We ran r2SCAN+D4 on a (010)-oriented surface of monoclinic Cl2 H3 Rb5 (C2/m) (4.3 Å thick layer) (remark: doubtful: the cells may differ in a second way, such as a distortion that only some of them made, so their differences needn't come from the stated change) and found that its γ_surf is 0.2 J/m^2.

We ran BEEF-vdW on the (110) surface of Sr3Al2Ge4 (C2/m) (15.8 Å film) (remark: doubtful: the differences between the cells may be largely numerical noise or rounding) and found that its work function is 3.3 eV.

When Ga substituting for Ni in Nb3NiSe6 (P6322) (1 in 4) is calculated with r2SCAN meta-GGA (remark: not the ground state), the a-axis lattice constant is 6.046 Å, the lattice parameter c is 13.19 Å, the mean dopant-site bond length (CN = 6) is 2.912 Å and the change in cell volume per atom is 4.840 %.

We ran DFT (PBEsol) on a (100) surface slab of Ca2 Cu1 Pd2 (thickness: approx. 7 Å, indexing: ordered cell, substitution: Sr for outermost Ca) and found that its work function is 3.0 eV.

When Ba substituting for Sr in SrCaAu2Sn2 (P-3m1) (1 in 6) is calculated with r2SCAN meta-GGA (remark: doubtful), the D(E) averaged from about 0.4 eV below to about 0.4 eV above EF is 0.369 states/eV per atom.

When monoclinic Cs4 O4 Rh1 (C2/m) is calculated with SevenNet-l3i5 (machine-learned potential), the bulk modulus K is 25 GPa.

We ran OFR2 on a (0001)-oriented surface of hcp Ca (P63/mmc) (9.6 Å thick layer) and found that its γ_surf is 0.5 J/m^2.

We ran DFT (PBEsol) on a Sn atom occupying an In lattice site (Sn_In) in trigonal Hf3 In3 Rh2 (P31m) (sublattice concentration 1/18) and found that its substitution energy E_sub is -0.3 eV.

We ran DFT (PBEsol) on a (100) surface slab of Al3 Ti2 (~8 Å thick ({110} of the parent cubic lattice), outermost Al replaced by Ge) and found that its work function is 3.9 eV.

When a neutral Ta-on-Pt antisite (next to 8 Pt and 4 V) in TaVPt6 (P4/mmm) (32-atom cell) is calculated with DFT (PBEsol), the D(E) averaged from about 0.4 eV below to about 0.4 eV above EF is 0.898 states/eV per atom, the DOS spin polarization near EF is 44.39 %, the net μ_spin per cell is 6.992 μB and the maximum local spin moment is 1.520 μB.

When the (101) surface of CaSc4Ni5 (P4/mmm) (12.4 Å film) is calculated with DFT (PBEsol), the work function is 3.6 eV.

When monoclinic As3 P1 Se6 (Cm) is calculated with r2SCAN+D3(BJ), the volume is 24 Å³ per atom.